First-principles data

With PET-OMat-S (machine-learned potential), we obtain for a Br-for-S substitution in hexagonal Cs1 S2 Yb1 in P6<sub>3</sub>/mmc, no. 194 (site fraction 1/16) a substitution energy E<sub>sub</sub> of 0.65 eV.

With hybrid DFT (HSE06), we obtain for Zr substituting for Nb (site 2 of 2) in Hf2Nb3C5 in C2/m (1 in 9) a substitution energy E<sub>sub</sub> of -0.63 eV.

With hybrid DFT (HSE06), we obtain for a S-for-P substitution in trigonal Ga1 In1 P1 Sb1 in P3m1, no. 156 (site fraction 1/9) (remark: doubtful) a substitution energy E<sub>sub</sub> of 0.38 eV.

Calculations on a H-for-N substitution in monoclinic C1 Hf2 N2 Zr1 in C2/m, no. 12 (site fraction 1/10) with DFT (r2SCAN) yield a substitution energy E<sub>sub</sub> of 3.40 eV.

With r2SCAN+rVV10, we obtain for a Zn-for-Au substitution (next to 7 In and 1 Sb) in trigonal Au3 In4 Sb2 in P3m1, no. 156 (site fraction 1/12) (remark: doubtful) a substitution energy E<sub>sub</sub> of 0.81 eV.

Calculations on a N-for-Se substitution (site 4 of 4) in monoclinic Pb5 Se7 Sn2 in C2/m, no. 12 (site fraction 1/14) with DFT-LDA yield a substitution energy E<sub>sub</sub> of 2.83 eV.

With DFT (r2SCAN), we obtain for a Bi-for-Sn substitution in rhombohedral Cl1 F6 Na3 Sn2 in R-3c, no. 167 (site fraction 1/4) a substitution energy E<sub>sub</sub> of 1.77 eV.

Calculations on an Ag-for-Mg substitution in wolframite-type MgWO<sub>4</sub> (site fraction 1/4) with r2SCAN+D3(BJ)-ATM yield a substitution energy E<sub>sub</sub> of 7.00 eV.

Calculations on a Se-for-Te substitution in tetragonal Sb1 Sc5 Te4 in I4/m, no. 87 (site fraction 1/12) with hybrid DFT (HSE06) yield a substitution energy E<sub>sub</sub> of -1.08 eV.

Calculations on a Sc-for-Hf substitution in rhombohedral Hf2 Rh1 V3 in R-3m, no. 166 (site fraction 1/8) with PET-OMat-S (machine-learned potential) yield a substitution energy E<sub>sub</sub> of 0.56 eV.

Calculations on a Mg-for-Ta substitution (13-fold site) in tetragonal Se1 Ta2 in P4/nmm, no. 129 (site fraction 1/16) with r2SCAN+D3(BJ) yield a substitution energy E<sub>sub</sub> of -0.26 eV.

Calculations on a Sb-for-Si substitution in tetragonal Cu2 Mg1 S4 Si1 in I-42m, no. 121 (site fraction 1/4) with WC (remark: doubtful: it includes the strain energy of another functional's geometry) yield a substitution energy E<sub>sub</sub> of 2.53 eV.

With hybrid DFT (HSE06), we obtain for a Sc-for-Y substitution in rhombohedral La1 S1 Se1 Y1 in R3m, no. 160 (site fraction 1/7) a substitution energy E<sub>sub</sub> of 0.60 eV.

Calculations on an I-for-Se substitution (site 2 of 3) in triclinic Pb7 S4 Se3 in P1, no. 1 (site fraction 1/6) with DFT (r2SCAN) (remark: doubtful: it includes the strain energy of another functional's geometry) yield a substitution energy E<sub>sub</sub> of 1.25 eV.

Calculations on a Pb-for-Pt substitution (next to 11 Fe and 1 Mn) in monoclinic Fe8 Mn1 Pt3 in P2/m, no. 10 (site fraction 1/6) with hybrid DFT (HSE06) (remark: not the ground state; doubtful: it includes the strain energy of another functional's geometry) yield a substitution energy E<sub>sub</sub> of 2.33 eV.

Calculations on a Sn-for-Bi substitution in tetragonal Bi1 In1 Pt5 in P4/mmm, no. 123 (site fraction 1/4) with PET-MAD-S 1.6 (machine-learned potential) yield a substitution energy E<sub>sub</sub> of -0.92 eV.